First-principles data

When Pt3Si (C2/m) is calculated with vdW-DF2 (remark: doubtful: it includes the strain energy of another functional's geometry), the formation energy is -0.22 eV per atom. Experiment gives Pt3Si (phase not stated) a formation enthalpy of -211 kJ/mol, or -0.546 eV/atom (298 K).
We ran DFT (PBEsol) on MnPtF6 (R-3) (remark: not the ground state) and found that its formation energy is -1.75 eV per atom.
When Co1 Fe3 Mn3 (R3m, #160) is calculated with DFT (r2SCAN) (remark: not the ground state; doubtful), the formation energy is 0.15 eV per atom.
We ran DFT (r2SCAN) on Ca4 In1 Zn3 (I4/mmm, #139) and found that its formation energy is -0.32 eV per atom.